Compound  Case  Method  Distance from the P centre to the nearest ligand C atom [Å]  Longest P–C distance from the central atom to a ligand [Å]  Minimum C-P-C angle [deg]  Largest angle subtended at P by two C atoms [deg]
gaseous P(vinyl)3⁺  doublet, cation of: trivinylphosphine  ωB97X-D3(BJ)  1.748  1.775  114  115